## AlH(N(CH3)3) adsorbed on Al/Cu-terminated η2-CuAl(001) (axes b < c < a)
rev-vdW-DF2 results
shortest bond from adsorbate Al to surface Cu: 2.56 Å
shortest bond from adsorbate Al to surface Al: 2.58 Å
shortest bond from adsorbate H to surface Al: 1.78 Å
Al-N bond length within the adsorbate: 2.08 Å
C-N bond length within the adsorbate: 1.48 Å
Al-H bond length within the adsorbate: 1.72 Å

## Al(dmap)I adsorbed on Al/Cu-terminated θ-CuAl2(101), dmap: 1-dimethylamino-2-propoxide
rev-vdW-DF2 results
shortest bond from adsorbate Al to surface Cu: 2.33 Å
shortest bond from adsorbate Al to surface Al: 2.88 Å
shortest bond from adsorbate O to surface Al: 1.89 Å
longest C-C bond length within the adsorbate: 1.54 Å
Al-O bond length within the adsorbate: 1.88 Å
C-O bond length within the adsorbate: 1.46 Å